Computed values

Formula & Symmetry & Case & Method & Calculated band gap [eV] \\
\hline
Sr2CN2Cl2 & C2/m & - & DFT-HSE06 & 5.5 \\
Co3AgC & Pm-3m & - & DFT (LDA) & 0.0 \\
intermetallic NiCuZnAl & P4mm & - & DFT-PBEsol & 0.0 \\
lead mercury telluride PbHg3Te4 & P-43m & - & DFT-HSE06 & 0.4 \\
V2Sn & I4/mmm & - & DFT-HSE06 & 0.0 \\
Ba3SrHf2Se6S2 & C2 & - & DFT-HSE06 & 3.5 \\
In2GaAsSb2 & P-4m2 & at 6 GPa & HISS & 1.0 \\
La2GaZn2Ge & P-6m2 & - & MS1 & 0.0 \\
intermetallic TiPtCu4 & F-43m & - & DFT-PBEsol & 0.0 \\
NbTi2C2 & R-3m & - & DFT-HSE06 & 0.0 \\
Hf3Ge3N8 & R-3m & +3% biaxial strain in the (11-20) plane, other dimensions held & optB86b-vdW & 1.2 \\
CeNI & P4/nmm & - & HSE06+D3(BJ) & 2.2 \\